Computed values

When the gas-phase addition MoOF4 + N2H4 → Mo(NH2NH)(OH)F4 is calculated with ωB97X-D3(BJ), the 298 K reaction entropy at 1 bar is -171.9 J/(mol K) and the ZPE correction to ΔH_rxn is 7.2 kJ mol⁻¹.
When O vacancy in amorphous In–Ga–Sn–O with a cation ratio In:Ga:Sn of 1:1:1 (mean across sites, E_F at CBM, reservoir ½O2) is calculated with r2SCAN (remark: a learned potential made the glass; not checked against measurements), the E_form, charge state +2 is 2.17 eV.